Simulation summary

| Compound | Space group | Functional | Remark | Result |
|---|---|---|---|---|
| CuCsSe4 | P-1 | r²SCAN | the crystal is unstable | energy release (−ΔE) on reactive uptake of O2 2.83 eV per molecule |
| vulcanite CuTe | Pmmn | r²SCAN+rVV10 | - | energy release (−ΔE) on reactive uptake of O2 3.30 eV per molecule; O2 uptake by weight in the first reaction step 7.2 % |
| TlCsSe2 | I4/mcm | r²SCAN+rVV10 | the crystal is unstable | energy release (−ΔE) on reactive uptake of O2 3.12 eV per molecule |
| chalcopyrite InCuS2 | I-42d | r²SCAN | - | energy release (−ΔE) on reactive uptake of O2 3.85 eV per molecule; O2 uptake by weight in the first reaction step 14.8 % |